Calculated properties

4H-silicon carbide (space group P6_3mc), Ar_i
functional: DFT-r2SCAN
argon Bader net charge at a total defect charge of +2: -0.08 e
argon Bader net charge at a total defect charge of +1: -0.18 e
argon Bader net charge at a total defect charge of 0: -0.23 e